Simulation summary

r2SCAN+D3(BJ) predicts that Cs₂SbOF₅ (I4mm) has an average volume per atom of 21 Å^3/atom.
PBEsol gives a neutral Sc vacancy (3-fold site) in Sc3Si (Pnma) (32-atom cell, Sc-rich) a formation energy E_f of 2.2 eV.
PET-MAD-S 1.6 (machine-learned potential) gives neutral antisite Zr on the Pd sublattice (Zr_Pd) in ZrPd₂ (I4/mmm) (27-atom cell, Zr-rich) a formation energy E_f of 0.5 eV.
LDA predicts that the neutral Ni self-interstitial (Niᵢ) in Ni₂AuSn₄ (R3̄m) (28-atom cell) has a mean density of states in a window of roughly ±0.4 eV centred on E_F of 0.390 states/eV per atom.
r2SCAN+D3(BJ) gives the neutral Te self-interstitial (Teᵢ) in Zr₃TaSe₇Te (Cm) (36-atom cell, from the pure elements) a formation energy E_f of 2.7 eV.
HSE06 predicts that a thin film exposing the (010) face of ZrRuIn (about 12 Å thick ({001} on the underlying tetragonal axes)) has an E_vac − E_F of 4.0 eV.
PBEsol gives Cd₄HgS₄Se(0 1 0) (Imm2) (4.2 Å film) an E_vac − E_CBM of 4.0 eV.
PBEsol+U predicts that Nb substituting for Bi (site 1 of 2) in BiTaO4 (P-1) (1 in 4) has a M_tot per cell of 1.998 Bohr magnetons.
PBEsol gives a neutral vacancy on the Pd sublattice (V_Pd) (site 3 of 3) in Ca₂Pd₄Ge₃Si (P4̄m2) (30-atom cell, from the pure elements) a formation energy E_f of 1.5 eV.
r2SCAN+rVV10 gives FeCoNi₂(112̄0) (P3̄m1) (4.9 Å film) a net spin moment of 1.6 μ_B/atom.
SCAN predicts that Ba₄Nb₂O₉ (P6₃/m) (remark: doubtful: it includes the strain energy of another functional's geometry) has an enthalpy of formation of -3.1 eV atom⁻¹.
OFR2 gives a sheet of SnAu2F8 (P-1) (1 layer) (remark: doubtful: it includes the strain energy of another functional's geometry) an enthalpy of formation of -1.5 eV atom⁻¹.